Computed values

When Zn substituting for Nb in NbIr<sub>3</sub> (Pm-3m, No. 221) (1 of 8 replaced) is calculated with r²SCAN, the density of states within about 0.4 eV of the Fermi energy is 0.483 states/eV per atom. When W substituting for Mo (3-fold site) in HfMoCN (P31m, No. 157) (1 of 9 replaced) is calculated with HSE, the density of states within about 0.4 eV of the Fermi energy is 0.316 states/eV per atom.